At the PBE+D3(BJ) level, 1T-IrTe2 (+3% biaxial strain in the (0001) plane) shows a perpendicular strain ε_⊥ along the (0001) normal of -2.961 %.
According to PBE+D3(BJ), hexagonal ordered W0.75Mo0.25Se2 (P-6m2) (+1% biaxial strain in the (0001) plane) has a perpendicular strain ε_⊥ along the (0001) normal of -0.385 %.